Computed values

Ta(NMe2)5 adsorbed on hydroxylated monoclinic HfO2(001), with 7.6 bridging OH per nm², intact molecule, surface coverage 0.95 nm^-2 / r2SCAN+rVV10 / adsorbate net charge from Bader analysis 0.02 e / change in vacuum level on adsorption -0.50 eV
CH₃ adsorbed on Ru(10-15) precovered with 2.4 Me-amd per nm², 1.69 nm² cell, Me-amd: N,N'-dimethylacetamidinate / rev-vdW-DF2 / q_ads (Bader) -0.35 e / work function change upon adsorption, ΔΦ -0.09 eV / highest-frequency harmonic mode of the adsorbate 2759 cm^-1
SiMe3(NMe2) adsorbed on AlN(0001), with OH on three in four of the top Al atoms and H2O on the rest, intact molecule, surface coverage 1.00 nm^-2 / r2SCAN+rVV10 (remark: the slab has an unscreened polarization field; the surface is metastable, as it has a lower form) / adsorbate net charge from Bader analysis 0.03 e / change in vacuum level on adsorption -0.33 eV
SiMe2(NMe2)2 adsorbed on hydroxylated wurtzite ZnO(0001), with 5.6 bridging OH per nm², intact molecule, surface coverage 0.92 nm^-2 / r2SCAN+rVV10 (remark: the slab has an unscreened polarization field; a bond of the surface opens) / adsorbate net charge from Bader analysis 0.19 e / change in vacuum level on adsorption 0.95 eV
HfNF₃ on the Hf/N-terminated (100) surface of HfN / rev-vdW-DF2 / q_ads (Bader) -1.49 e / ΔΦ (after minus before adsorption) at one adsorbate per 1.03 nm² 0.49 eV / highest-frequency harmonic mode of the adsorbate 768 cm^-1
H(ads) on Mo(321) predosed with Si to 5.4 atoms per nm², slab area 1.11 × 10⁻¹⁴ cm² per cell / rev-vdW-DF2 / q_ads (Bader) -0.44 e / work function change upon adsorption, ΔΦ 0.00 eV / highest-frequency harmonic mode of the adsorbate 1136 cm^-1
Zr(NEtMe)4 adsorbed on bare rutile SnO2(110), coverage 0.58 per nm², intact / r2SCAN+rVV10 (remark: the gap nearly closes, so it's sensitive to the cell and method; at best metastable, as a reacted form is lower in r2SCAN+rVV10) / adsorbate net charge from Bader analysis 0.94 e / change in vacuum level on adsorption -2.51 eV / magnitude of the net Hirshfeld spin moment on the adsorbate 0.91 μ_B
CHCCHCHCHCCH on the (100) surface of rhodium / rev-vdW-DF2 / q_ads (Bader) -0.72 e / ΔΦ (after minus before adsorption) at one adsorbate per 1.16 nm² -0.75 eV / highest-frequency harmonic mode of the adsorbate 3031 cm^-1
TiCl4 adsorbed on Al-terminated γ-TiAl(110) precovered with 17.5 Al per nm², slab area 1.37 × 10⁻¹⁴ cm² per cell / rev-vdW-DF2 / q_ads (Bader) -1.28 e / work function change upon adsorption, ΔΦ 0.46 eV / highest-frequency harmonic mode of the adsorbate 405 cm^-1
adsorbed SiH₃Cl on tetragonal MoSi₂(112) (Si termination, 6.5 Br/nm² preadsorbed), slab area 1.24 × 10⁻¹⁴ cm² per cell / rev-vdW-DF2 (remark: the surface itself rearranges; the layer has a lower arrangement that the search missed) / q_ads (Bader) -0.02 e / work function change upon adsorption, ΔΦ 0.12 eV / highest-frequency harmonic mode of the adsorbate 2208 cm^-1
Ta(CH₃O)(NH₂)/ε-TaN(10-11) (N-terminated surface) / rev-vdW-DF2 / q_ads (Bader) 0.63 e / ΔΦ (after minus before adsorption) at one adsorbate per 1.12 nm² -0.78 eV / highest-frequency harmonic mode of the adsorbate 3414 cm^-1
NiCp(NO) adsorbed on Ni/Si-terminated NiSi(111) precovered with 2.6 N(CH3)2 per nm², 1.16 nm² cell / rev-vdW-DF2 (remark: the layer rearranges into a higher form than its reference, and a lower one may exist; an adsorbed state may be short-lived) / q_ads (Bader) -1.92 e / work function change upon adsorption, ΔΦ -0.08 eV / highest-frequency harmonic mode of the adsorbate 3173 cm^-1
CH₂NH₂ adsorbate on Al/Cu-terminated θ-phase CuAl₂(101) / rev-vdW-DF2 / q_ads (Bader) -0.78 e / ΔΦ (after minus before adsorption) at one adsorbate per 1.41 nm² -0.51 eV / highest-frequency harmonic mode of the adsorbate 3341 cm^-1
GaMe3 adsorbed on hydroxylated α-Al2O3(1-102), with 4.1 terminal OH and 4.1 bridging OH per nm², coverage 0.82 per nm², intact / r2SCAN+rVV10 / adsorbate net charge from Bader analysis -0.05 e / change in vacuum level on adsorption 0.33 eV
WCl₅ adsorbed on Si(110)-(1×1)-H with monolayer H termination of the top Si atoms, intact molecule, surface coverage 0.80 nm^-2 / r2SCAN+rVV10 / adsorbate net charge from Bader analysis -0.12 e / change in vacuum level on adsorption 0.49 eV / magnitude of the net Hirshfeld spin moment on the adsorbate 1.00 μ_B
Si2H6 adsorbed on Si-terminated MnP-type RhSi(011) (axes b < a < c) precovered with 4.4 PF3 per nm², slab area 1.58 × 10⁻¹⁴ cm² per cell / rev-vdW-DF2 (remark: an adsorbed state may be short-lived) / q_ads (Bader) 0.04 e / work function change upon adsorption, ΔΦ 0.00 eV / highest-frequency harmonic mode of the adsorbate 2168 cm^-1
cyclo[CH(SiI2)CHCHCHCH] adsorbed on Si-terminated HfSi(210) (axes b < c < a) / rev-vdW-DF2 / q_ads (Bader) -0.83 e / ΔΦ (after minus before adsorption) at one adsorbate per 1.07 nm² -0.14 eV / highest-frequency harmonic mode of the adsorbate 3136 cm^-1
RuF₅ on Al-terminated RuAl(100) with 14.9 H atoms per nm² preadsorbed, slab area 1.07 × 10⁻¹⁴ cm² per cell / rev-vdW-DF2 (remark: the layer rearranges into a higher form than its reference, and a lower one may exist) / q_ads (Bader) -2.93 e / work function change upon adsorption, ΔΦ 1.09 eV / highest-frequency harmonic mode of the adsorbate 596 cm^-1
SiCl2OH adsorbed on Si-terminated Mo5Si3(110) / rev-vdW-DF2 / q_ads (Bader) -0.37 e / ΔΦ (after minus before adsorption) at one adsorbate per 1.01 nm² 0.24 eV / highest-frequency harmonic mode of the adsorbate 3589 cm^-1
adsorbed WOCl₄ on tetragonal WSi₂(112) (Si termination, 6.4 Cl/nm² preadsorbed), slab area 1.24 × 10⁻¹⁴ cm² per cell / rev-vdW-DF2 (remark: the surface itself rearranges; the layer has a lower arrangement that the search missed; may include a further rebuilding of the surface) / q_ads (Bader) -0.17 e / work function change upon adsorption, ΔΦ 0.40 eV / highest-frequency harmonic mode of the adsorbate 1018 cm^-1
HCO adsorbed on the Al-terminated NiAl(100) surface / rev-vdW-DF2 / q_ads (Bader) -2.30 e / ΔΦ (after minus before adsorption) at one adsorbate per 1.0 nm² -0.03 eV / highest-frequency harmonic mode of the adsorbate 2993 cm^-1
Co(CH₃N(CH₂)CH₂CH₂N(CH₃)CH₃)Cl₂ adsorbate on CoSi₂(110) with mixed Co/Si termination / rev-vdW-DF2 (remark: some starts fell apart, so it may be short-lived) / q_ads (Bader) -1.40 e / ΔΦ (after minus before adsorption) at one adsorbate per 1.62 nm² -1.04 eV / highest-frequency harmonic mode of the adsorbate 3062 cm^-1
SiH2I adsorbed on Co/Si-terminated CoSi(100) precovered with 4.3 PF3 per nm², 1.17 nm² cell / rev-vdW-DF2 / q_ads (Bader) 0.11 e / work function change upon adsorption, ΔΦ 0.19 eV / highest-frequency harmonic mode of the adsorbate 2163 cm^-1
PH₃ adsorbed on a bare InAs(110) slab, intact molecule, surface coverage 0.64 nm^-2 / r2SCAN+rVV10 / adsorbate net charge from Bader analysis 0.11 e / change in vacuum level on adsorption -0.43 eV
atomic N adsorbed on bare diamond(100), with symmetric dimers (2×1), adsorbate surface density 0.99 × 10¹⁸ m⁻² / r2SCAN+rVV10 / adsorbate net charge from Bader analysis -0.54 e / change in vacuum level on adsorption 0.20 eV / magnitude of the net Hirshfeld spin moment on the adsorbate 0.74 μ_B
RuF5 adsorbed on Ru/Si-terminated CsCl-type RuSi(110) precovered with 3.1 N(CH3)2 per nm², slab area 0.97 × 10⁻¹⁴ cm² per cell / rev-vdW-DF2 (remark: an adsorbed state may be short-lived) / q_ads (Bader) -2.23 e / work function change upon adsorption, ΔΦ 1.29 eV / highest-frequency harmonic mode of the adsorbate 551 cm^-1
SiHCl₃ on Si-terminated Mo₃Si(110) with 17.7 Mo atoms per nm² preadsorbed, slab area 1.35 × 10⁻¹⁴ cm² per cell / rev-vdW-DF2 (remark: an adsorbed state may be short-lived; it may split as it lands) / q_ads (Bader) -0.18 e / work function change upon adsorption, ΔΦ -0.36 eV / highest-frequency harmonic mode of the adsorbate 2100 cm^-1
NH₂ on the (001) face of Al/Cu-terminated η2-CuAl in the b < c < a setting / rev-vdW-DF2 / q_ads (Bader) -0.86 e / ΔΦ (after minus before adsorption) at one adsorbate per 1.23 nm² -0.28 eV / highest-frequency harmonic mode of the adsorbate 3378 cm^-1
atomic Cl adsorbed on Si-terminated C54-TiSi2(111) precovered with 10.3 CH3 per nm², slab area 1.36 × 10⁻¹⁴ cm² per cell / rev-vdW-DF2 (remark: the surface itself rearranges; the layer rearranges into a higher form than its reference, and a lower one may exist; an adsorbed state may be short-lived; the layer has a lower arrangement that the search missed; may include a further rebuilding of the surface) / q_ads (Bader) -0.72 e / work function change upon adsorption, ΔΦ 0.38 eV / highest-frequency harmonic mode of the adsorbate 213 cm^-1
SiH2Cl2 adsorbed on GaN(10-10), with one OH on each top Ga and one H on each top N, coverage 1.01 per nm², intact / r2SCAN+rVV10 (remark: at best metastable, as a reacted form is lower in r2SCAN+rVV10) / adsorbate net charge from Bader analysis 0.03 e / change in vacuum level on adsorption 0.62 eV
CHCHCHC adsorbed on Ir(100) / rev-vdW-DF2 / q_ads (Bader) -0.58 e / ΔΦ (after minus before adsorption) at one adsorbate per 1.19 nm² -0.63 eV / highest-frequency harmonic mode of the adsorbate 3071 cm^-1
Ni(CH₃N(CH₂)CH₂CH₂N(CH₃)CH₃)Cl₂ adsorbed on a (10-11)-oriented, aluminum-terminated Ni₂Al₃ substrate / rev-vdW-DF2 / q_ads (Bader) -3.49 e / ΔΦ (after minus before adsorption) at one adsorbate per 1.93 nm² -0.43 eV / highest-frequency harmonic mode of the adsorbate 3057 cm^-1